Calculated properties

According to DFT (PBEsol), Zn4RhSc (F-43m) (-1.2% uniaxial strain parallel to [001]) (remark: without LO-TO splitting) has a top zone-centre optical mode of 353 1/cm.
At the DFT (r2SCAN) level, Ga3Sr3Ge2SbO14 (P321) (ε_biax = +3% in the (0001) plane, all other strains zero) shows a lowest optical phonon frequency at Γ (imaginary shown as negative) of 37.54 1/cm, an average ε∞ of 3.225, a long-wavelength refractive index n∞ averaged over polarisation directions of 1.796 and a signed birefringence (nε − nω) of 0.009.
At the vdW-DF-cx level, Pb2Hf (P21/m) shows a density of electronic states g(E) within roughly 0.4 eV on either side of the Fermi level of 0.471 states/eV per atom.
According to r2SCAN+D3(BJ)-ATM, TaPt2Se2S3Te (Cm) has a volume per atom of 21.6 A^3/atom.
At the DFT (r2SCAN) level, GeSn4C (Cm) shows a shortest Ge–X distance (X in the first shell) of 1.984 angstrom and a maximum first-shell Ge–neighbour separation r_max of 1.984 angstrom.
At the PET-OMAD-S (machine-learned potential) level, ordered ZnS0.6Se0.2Te0.2 (Imm2) shows an incompressibility of 66 GPa.
According to SOGGA, GaCo2Ru (Fm-3m) (remark: without LO-TO splitting) has a top zone-centre optical mode of 242 1/cm.
According to DFT (PBEsol), Zn3CdMg2Te6 (P3m1) (ε_biax = +2.4% in the (0001) plane, all other strains zero) has a strain energy Es of 10.27 meV/atom and a half-trace of the in-plane stress tensor (compression negative) of 2.123 GPa.
According to DFT-LDA, C15 Cr2Nb (Fd-3m) (ε_biax = +1.5% in the (001) plane, all other strains zero) has a density of electronic states g(E) within roughly 0.2 eV on either side of the Fermi level of 1.225 states/eV per atom.
According to DFT (PBEsol), Al3MoHf2 (R-3m) (remark: without LO-TO splitting) has a top zone-centre optical mode of 490 1/cm.
At the PET-OMAD-S+D3(BJ) (machine-learned potential) level, ordered GaAs0.5Sb0.5 (P-4m2) (+1.5% isotropic strain within the (001) plane) shows a volume per atom of 25.0 A^3/atom.
According to DFT (PBEsol), SnNi2Sb (P-6m2) (ε_biax = +2.4% in the (0001) plane, all other strains zero) has a density of electronic states g(E) within roughly 0.2 eV on either side of the Fermi level of 0.520 states/eV per atom, a ⟨vF⟩ of 6.342 10⁵ m/s, a directionally averaged bare plasma frequency of 6.099 eV, an in-plane Drude plasma frequency of 6.763 eV, a Drude plasma energy ħω_p along the c axis of 4.487 eV and a direction-averaged ρλ of 9.885 10⁻¹⁶ Ω m².
According to CAM-B3LYP, Na2LiSbSe4 (I-4) has a computed minimum direct energy gap of 5.278 eV.
According to DFT (PBEsol), ordered CaCuSi0.5Ge0.5 (P-6m2) (using the Ca2Zn2SiGe cell parameters) has a lowest optical phonon frequency at Γ (imaginary shown as negative) of 82.99 1/cm.
At the GAM level, SnPd2Zr (P63/mmc) shows a volume per atom of 19.2 A^3/atom.
According to DFT (r2SCAN), ordered Rb2.5Na0.5CO3F (Pm) (remark: without LO-TO splitting) has a top zone-centre optical mode of 1435 1/cm.